According to LAK on r2SCAN geometries, a Ga atom (bonded to 5 O; 3.77 Å from the defect) at interstitial H (charge -1; as a hydroxyl; nearest metals Ga at 2.4 Å, Ga at 2.6 Å, Ga at 3.0 Å, Ga at 3.4 Å and Ga at 3.4 Å) in amorphous Ga2O3 (remark: such values missed their lab check; a learned potential made the glass; metals trap two of the electrons; includes a lasting rearrangement of the glass) has a quadrupole coupling C_Q of ⁷¹Ga of -28.4 MHz. According to r²SCAN, a Ga atom (bonded to 6 O; 2.85 Å from the defect) at interstitial H (charge +1; as a hydroxyl; nearest metals Zn at 2.5 Å, Ga at 2.6 Å, In at 2.6 Å, Ga at 2.8 Å and Ga at 2.8 Å) in amorphous 1:4:1 indium-gallium-zinc oxide (remark: such values missed their lab check; a learned potential made the glass; includes a lasting rearrangement of the glass) has a quadrupole coupling C_Q of ⁷¹Ga of 16.4 MHz and a field-gradient asymmetry η of 0.67. According to r2SCAN with semicore states, a Ga atom (bonded to 4 O at 1.82 to 1.84 Å) in Ga-Zn-O in the amorphous phase (Ga:Zn at. ratio 5:1) (sample 5, generated by quenching, no defect introduced) (remark: such values missed their lab check; a learned potential made the glass; the sign means little, as η is near 1) has a quadrupole coupling C_Q of ⁷¹Ga of 8.8 MHz. At the r²SCAN level, a Ga atom (bonded to 5 O; 3.46 Å from the defect) at interstitial H (charge -1; as H on metal; nearest metals Ga at 1.5 Å, Ga at 2.7 Å, Ga at 2.8 Å, Ga at 2.9 Å and Ga at 3.1 Å) in In-Ga-O in the amorphous phase (In:Ga at. ratio 1:5) (remark: such values missed their lab check; a learned potential made the glass; usually not the lowest form at this charge) shows a quadrupole coupling C_Q of ⁷¹Ga of -18.5 MHz and a field-gradient asymmetry η of 0.76.